| Compound | Space group | Case | Functional | Result |
|---|---|---|---|---|
| RbLiSiO<sub>3</sub> | Cc, no. 9 | - | a learned potential, harmonic, on a structure that the potential relaxed and DFT didn't | wavenumber of the lowest-lying q = 0 optical phonon computed with an ML potential (negative for an unstable mode) 56 cm^-1; highest zone-centre mode wavenumber from an ML force field neglecting LO/TO splitting 1044 cm^-1; lowest cell-doubling zone-boundary phonon frequency (MLIP, imaginary modes shown as negative) 49 cm^-1; most negative phonon frequency (MLIP, 0 if no imaginary modes) 0 cm^-1; MLIP maximum phonon frequency 1126 cm^-1; average phonon frequency from a machine-learning interatomic potential 424 cm^-1 |
| CaPtP | P63/mmc | - | a learned potential, harmonic, on a structure that the potential relaxed and DFT didn't | wavenumber of the lowest-lying q = 0 optical phonon computed with an ML potential (negative for an unstable mode) 60 cm^-1; highest zone-centre mode wavenumber from an ML force field neglecting LO/TO splitting 341 cm^-1; lowest cell-doubling zone-boundary phonon frequency (MLIP, imaginary modes shown as negative) 41 cm^-1; most negative phonon frequency (MLIP, 0 if no imaginary modes) 0 cm^-1; MLIP maximum phonon frequency 383 cm^-1; average phonon frequency from a machine-learning interatomic potential 179 cm^-1 |
| Ag<sub>4</sub>IBr<sub>4</sub>Cl | Cm, no. 8 | - | PET-MAD, harmonic (on a structure that the potential relaxed and DFT didn't) | wavenumber of the lowest-lying q = 0 optical phonon computed with an ML potential (negative for an unstable mode) 13 cm^-1; highest zone-centre mode wavenumber from an ML force field neglecting LO/TO splitting 287 cm^-1; lowest cell-doubling zone-boundary phonon frequency (MLIP, imaginary modes shown as negative) 9 cm^-1; most negative phonon frequency (MLIP, 0 if no imaginary modes) 0 cm^-1; MLIP maximum phonon frequency 287 cm^-1; average phonon frequency from a machine-learning interatomic potential 78 cm^-1 |
| Hf<sub>2</sub>TiGeO<sub>8</sub> | I-4, no. 82 | - | a learned potential, harmonic, on a structure that the potential relaxed and DFT didn't | wavenumber of the lowest-lying q = 0 optical phonon computed with an ML potential (negative for an unstable mode) 135 cm^-1; highest zone-centre mode wavenumber from an ML force field neglecting LO/TO splitting 813 cm^-1; lowest cell-doubling zone-boundary phonon frequency (MLIP, imaginary modes shown as negative) 44 cm^-1; most negative phonon frequency (MLIP, 0 if no imaginary modes) 0 cm^-1; MLIP maximum phonon frequency 904 cm^-1; average phonon frequency from a machine-learning interatomic potential 410 cm^-1 |
| tribasic sodium phosphate | P4<sub>2</sub>/m, no. 84 | - | a learned potential, harmonic, on a structure that the potential relaxed and DFT didn't | wavenumber of the lowest-lying q = 0 optical phonon computed with an ML potential (negative for an unstable mode) 26 cm^-1; highest zone-centre mode wavenumber from an ML force field neglecting LO/TO splitting 1096 cm^-1; lowest cell-doubling zone-boundary phonon frequency (MLIP, imaginary modes shown as negative) 16 cm^-1; MLIP maximum phonon frequency 1131 cm^-1 |
| Li<sub>4</sub>Pd<sub>2</sub>HF | P-6m2, no. 187 | - | a learned potential, harmonic, on a structure that the potential relaxed and DFT didn't | wavenumber of the lowest-lying q = 0 optical phonon computed with an ML potential (negative for an unstable mode) 33 cm^-1; highest zone-centre mode wavenumber from an ML force field neglecting LO/TO splitting 851 cm^-1; lowest cell-doubling zone-boundary phonon frequency (MLIP, imaginary modes shown as negative) 21 cm^-1; most negative phonon frequency (MLIP, 0 if no imaginary modes) 0 cm^-1; MLIP maximum phonon frequency 1064 cm^-1; average phonon frequency from a machine-learning interatomic potential 349 cm^-1 |
| rubidium magnesium fluoride | Pm-3m, no. 221 | - | a learned potential, harmonic, on a structure that the potential relaxed and DFT didn't | wavenumber of the lowest-lying q = 0 optical phonon computed with an ML potential (negative for an unstable mode) 160 cm^-1; highest zone-centre mode wavenumber from an ML force field neglecting LO/TO splitting 419 cm^-1; lowest cell-doubling zone-boundary phonon frequency (MLIP, imaginary modes shown as negative) 105 cm^-1; most negative phonon frequency (MLIP, 0 if no imaginary modes) 0 cm^-1; MLIP maximum phonon frequency 524 cm^-1; average phonon frequency from a machine-learning interatomic potential 257 cm^-1 |
| RbBaAs | F-43m, no. 216 | element: Ba | PET-OMat, harmonic (on a structure that the potential relaxed and DFT didn't) | wavenumber of the lowest-lying q = 0 optical phonon computed with an ML potential (negative for an unstable mode) 80 cm^-1; highest zone-centre mode wavenumber from an ML force field neglecting LO/TO splitting 106 cm^-1; lowest cell-doubling zone-boundary phonon frequency (MLIP, imaginary modes shown as negative) 43 cm^-1; most negative phonon frequency (MLIP, 0 if no imaginary modes) 0 cm^-1; MLIP maximum phonon frequency 136 cm^-1; average phonon frequency from a machine-learning interatomic potential 78 cm^-1 |